{"formula": "L12 NbRh3", "case": "Sn_Nb defect, Sn doping level: 11.1%", "xc": "HSE06 hybrid DFT", "average DOS within approximately ±0.4 eV of the Fermi level [states/eV per atom]": 0.406}
{"formula": "CaMgSb", "sg": "I4/mmm", "case": "Hf_Ca defect, 1 out of 18", "xc": "r2SCAN meta-GGA", "average DOS within approximately ±0.4 eV of the Fermi level [states/eV per atom]": 0.211}
{"formula": "Cu2ZnBr4", "sg": "I-42m", "case": "(101) facet, 5.0 Å thick layer", "xc": "HSEsol", "conduction band minimum below the vacuum level [eV]": 3.1}
{"formula": "HfIn2", "sg": "P4/mmm", "case": "Sn_In defect, 1 out of 16", "xc": "MACE-MPA-0 (machine-learned potential)", "substitution energy E_sub [eV]": -0.3}
{"formula": "Ge2O3", "case": "2D slab", "xc": "rMS-RPBEl", "IP [eV]": 6.0}
{"formula": "HfCo2NiSi5", "sg": "P3m1", "case": "neutral N interstitial, 36-atom cell", "xc": "DFT (PBEsol)", "average DOS within approximately ±0.4 eV of the Fermi level [states/eV per atom]": 0.389}
{"formula": "K3Cu2O4", "sg": "Cmcm", "case": "v_K^{0} defect (6-fold site), 36-atom cell, μi = μi(pure element)", "xc": "DFT (PBEsol)", "formation enthalpy [eV]": 1.8}
{"formula": "Ti3Ir2NiAl3", "sg": "P-62m", "case": "Al_Ti^{0} defect, 27-atom cell, μi = μi(pure element)", "xc": "r2SCAN+rVV10", "formation enthalpy [eV]": 0.6}
{"formula": "2H-Au", "xc": "BLYP", "average DOS within approximately ±0.2 eV of the Fermi level [states/eV per atom]": 0.295, "average electron speed at the Fermi level [10⁵ m/s]": 12.91}
{"formula": "LiFeSn2O6", "sg": "R3", "xc": "SCAN", "calculated band gap Eg [eV]": 1.7}
{"formula": "Sn3Ge3Si2", "sg": "Pm", "case": "Tl_Sn defect (next to 2 Ge, 1 Si and 1 Sn), 1 out of 12", "xc": "r2SCAN+D3(BJ)-ATM", "substitution energy E_sub [eV]": 1.1}
{"formula": "Na2HfI6", "case": "v_Na^{0} defect in a sheet, 36-site supercell", "xc": "optB88-vdW", "work function [eV]": 6.5}
{"formula": "MgSc3Ir2", "sg": "P4/mmm", "xc": "HSEsol+SOC", "average DOS within approximately ±0.2 eV of the Fermi level [states/eV per atom]": 0.301}
{"formula": "Mg2Y2Ag3Au", "sg": "I4mm", "xc": "r2SCAN meta-GGA", "bulk modulus K [GPa]": 70}
{"formula": "SrAu4Sn", "sg": "F-43m", "case": "Ba_Sr defect, 1 out of 4", "xc": "BLYP", "substitution energy E_sub [eV]": 0.2}
{"formula": "ScMnRh6", "sg": "Pmmm", "case": "Sc_Mn^{0} defect, 32-site supercell", "xc": "r2SCAN meta-GGA", "average outward displacement of the defect's nearest neighbors [Å]": 0.044, "displacement d_max of the most displaced host atom [Å]": 0.062}
{"formula": "Zr4SnC2Sb", "sg": "P-6m2", "case": "(11-20) facet, 8.4 Å thick layer", "xc": "r2SCAN meta-GGA", "average DOS within approximately ±0.2 eV of the Fermi level [states/eV per atom]": 0.421}
{"formula": "RbAsO2", "sg": "Pbcm", "case": "v_As^{0} defect, 32-site supercell", "xc": "AM05", "net magnetic moment of the simulation cell (spin only) [Bohr magnetons]": 1, "maximum atom-resolved spin moment [Bohr magnetons]": 0.524}
{"formula": "BaAl2S4", "sg": "P4/nbm", "case": "(100) facet, 15.3 Å thick layer", "xc": "HSE06 hybrid DFT", "conduction band minimum below the vacuum level [eV]": 2.4}
{"formula": "HfSeHBr", "sg": "R3m", "xc": "r2SCAN+D3(BJ)", "enthalpy of formation [eV atom⁻¹]": -1.3}
{"formula": "CdInGaO4", "sg": "Cm", "case": "v_In^{0} defect (6-fold site), 28-site supercell", "xc": "HSE06 hybrid DFT", "calculated largest eigenvalue gap in the neighborhood of the Fermi level [eV]": 0.871, "calculated highest occupied to lowest unoccupied eigenvalue gap [eV]": 0.000, "net magnetic moment of the simulation cell (spin only) [Bohr magnetons]": 3, "maximum atom-resolved spin moment [Bohr magnetons]": 0.658}
{"formula": "MnRh6Al5", "sg": "Cmmm", "xc": "MACE-MPA-0 (machine-learned potential)", "arithmetic mean of the Voigt and Reuss shear moduli [GPa]": 102.0, "aggregate Young's modulus Y (VRH) [GPa]": 261.6, "Poisson's ratio (Voigt–Reuss–Hill average)": 0.283, "isotropic aggregate VP [km/s]": 6.420, "speed of sound (shear waves, polycrystal) [km/s]": 3.531, "elastic Debye temperature θD [K]": 490.1}
{"formula": "CaMgP", "sg": "I4/mmm", "xc": "r2SCAN meta-GGA", "enthalpy of formation [eV atom⁻¹]": -1.0}
{"formula": "PdNi5", "sg": "P-3m1", "case": "(10-10) surface, 6.6 Å film", "xc": "HSE06 hybrid DFT", "remark": "doubtful: it includes the strain energy of another functional's geometry", "specific surface energy [J/m^2]": 1.7}